| Crystal | Case | Method | Remark | E<sub>a</sub> of defect diffusion in charge state +1, 100–400 °C [eV] | lg(D<sub>0</sub> / cm² s⁻¹), charge state +1, Arrhenius fit over 100–400 °C |
|---|---|---|---|---|---|
| interstitial hydrogen in amorphous indium silicon oxide (In:Si = 14:1) | 152-atom cell, configuration 6 | r2SCAN + transition-state theory | a learned potential made the glass; the activation energy is too high, to judge by measurements on In-Ga-Zn oxides | 1.34 | -1.5 |
| interstitial hydrogen in amorphous indium germanium oxide (In:Ge = 5:1) | 155-atom cell, configuration 4 | r2SCAN + transition-state theory | a learned potential made the glass; the activation energy is too high, to judge by measurements on In-Ga-Zn oxides | 1.13 | -2.3 |
| interstitial H in amorphous In-Ga-Mg-O with an In:Ga:Mg atomic ratio of 1:1:1 | 154-atom cell, configuration 3 | HISS + transition-state theory with r2SCAN prefactors | a learned potential made the glass; the activation energy is too high, to judge by measurements on In-Ga-Zn oxides | 1.55 | -0.9 |
| interstitial H in amorphous In-Hf-Zn-O with an In:Hf:Zn atomic ratio of 3:1:2 | 145-atom cell, configuration 2 | DD-PBE0 + transition-state theory with r2SCAN prefactors | a learned potential made the glass; the activation energy is too high, to judge by measurements on In-Ga-Zn oxides | 1.18 | -0.6 |